compound, symmetry, system, theory, remark, result, measured
C22H30N12O8Zn, P-1, -, r²SCAN+rVV10 shifted to the HSE06 gap, -, direct absorption onset at α = 1 μm⁻¹ 4.51 eV; theoretical onset–gap separation (E_onset − E_gap) 0.05 eV; direct absorption onset at α = 10 μm⁻¹ 4.54 eV; direct optical absorption coefficient α at λ = 589 nm 0.00 per μm; ideal solar conversion efficiency of a 0.5 micron thick PV cell without phonon-assisted absorption 0.0 %, -
CaSc4Zn5, P4/mmm, -, r2SCAN meta-GGA, -, average QTAIM atomic volume of Ca 14.8 Å3; average QTAIM atomic volume of Sc 12.4 Å3; average QTAIM atomic volume of Zn 26.0 Å3, -
Pt₃CuZn₂, P4/mmm, -, r2SCAN meta-GGA, -, density of states at the Fermi level 0.28 per eV per atom, -
Sc₂CoIr, Fm3̄m, -, r2SCAN meta-GGA, "metallic, and in good metals electrons carry most of the heat", "Pugh's ductility index (B/G) 1.94; longitudinal speed of sound 5.17 km/s; transverse sound velocity 2.86 km/s; average speed of sound 3.18 km/s; ΘD 375 K; κph,min 0.95 W/(m K)", -
Mn₂Ir₅AlB₂, P4/mbm, -, r2SCAN meta-GGA, -, ΔHf -0.57 eV atom⁻¹, -
α-PbO2-type SnO2, Pbcn, -, r²SCAN shifted to the HSE06 gap, -, refractive index at 589 nm for light polarized along a 1.99; nb(589 nm) 1.99; refractive index nc at 589 nm 2.02, "SnO2 (P42/mnm): refractive index = 2.01 (single crystal, in the basal plane, typical value); SnO2 (cassiterite, P42/mnm): refractive index = 2.097 (at 589 nm, along c)"
WCrNiIr, Pmmm, iridium-193 Mössbauer spectra, r2SCAN meta-GGA, -, Ir IS vs. Ir metal 1.47 mm/s, -
CaHfCu4Al2, P-6m2, -, r2SCAN meta-GGA, -, L* value 75; CIELAB red-green coordinate a* 0.00; CIE 1976 b* coordinate 0.00; C* value in CIELAB color space 0.00, -
CoNi2, Pnma, -, r2SCAN meta-GGA, -, net magnetic moment μ 1.11 μB/atom, -
RbMnSnBr₅, C2/c, -, r²SCAN+U+rVV10, -, electron DOS effective mass 1.7 mₑ; electron effective density of states (Nc) at room temperature 5.4e+19 cm^-3; separation between the lowest conduction band and the next one of the same spin 0.21 eV; effective hole mass 1.2 mₑ; density of states effective mass of holes 1.7 mₑ; NV (300 K) 5.7e+19 cm^-3, -
AcP3N6, Ibam, -, r2SCAN meta-GGA, -, energy spacing of the two uppermost valence bands 0.39 eV, -
SnAs₄Te₇, P3̄m1, -, HSE06 hybrid DFT, -, theoretical direct gap Eg^dir 0.46 eV; theoretical band gap with SOC 0.14 eV; theoretical minimum direct band gap with spin-orbit coupling 0.28 eV, -